Simulation summary

formula  symmetry  functional  remark  ΔEf [eV atom⁻¹]
Sr4HfTiNb2O12  #139  r2SCAN meta-GGA  doubtful: it includes the strain energy of another functional's geometry  -3.31